First-principles data

AsGaInSb(11-20) surface (#160), 6.6 Å thick film by DFT (PBE) => conduction band minimum below the vacuum level 4.6 eV
germania (GeO2) (#12), (0 0 1) face, 19.2 Å thick film by r2SCAN+D3(BJ) => conduction band minimum below the vacuum level 5.7 eV
In2AlP2Sb (Imm2), (100) surface, 10.5 Å film by DFT (PBE) => conduction band minimum below the vacuum level 4.1 eV
α-PtO2 (P-3m1), sheet, 3 layers by DFT (r2SCAN) => conduction band minimum below the vacuum level 5.5 eV
aluminum nitride (AlN), thin (11-20)-oriented layer, roughly 8 angstroms thick by PBE0@PBE => conduction band minimum below the vacuum level 2.3 eV
Sc2SeTe2, neutral Te vacancy (6-fold site) in a sheet, 35-atom cell by HSE03 (remark: doubtful) => conduction band minimum below the vacuum level 4.4 eV
ordered Ge0.5Si0.5C(11-20) surface (#160), H-terminated 9.5 Å slab by DFT (LDA) => conduction band minimum below the vacuum level 2.9 eV
InN3Sc2(10-10) surface (#164), 14.0 Å thick film by rev-vdW-DF2 => conduction band minimum below the vacuum level 3.8 eV
Al2Ga2O8Si(0 0 1) surface (#12), 14.9 Å thick film by r2SCAN+D4 => conduction band minimum below the vacuum level 4.4 eV
cuprous chloride (CuCl), thin (110)-oriented layer, thickness ~9 Å, I replacing the outermost Cl atoms by DFT (PBEsol) => conduction band minimum below the vacuum level 3.8 eV
ordered AlP0.5As0.5(11-20) surface (#160), 17.9 Å thick film by hybrid DFT (HSE06) => conduction band minimum below the vacuum level 4.2 eV
IrSbTe(1 0 0) surface (#29), 6.4 Å thick film by HSE06@PBE => conduction band minimum below the vacuum level 4.4 eV